[the study of a defect in HSE06 (with r²SCAN+rVV10's lattice and size correction)] RaCdSiTe₄ (Ama2), substitutional Ta impurity at the Si site (Ta_Si): HSE06 depth of the Ta donor level below the CBM = 0.21 eV, deepest defect level from the nearest band edge (HSE06) = 0.21 eV